{"compound": "Ba₄SnGeBi₄", "space_group": "Cm", "method": "rVV10", "remark": "doubtful: it includes the strain energy of another functional's geometry", "energy of mixing from Ba2GeBi2 and Ba2SnBi2 in the C2/m structure [meV/atom]": 2.123}